First-principles data

HSE run on rhombohedral Ho2B3F15 (space group R3c) finished: mass density = 4.07 g/cm³, signed distance to the hull of all other phases (positive above) = 23 meV/atom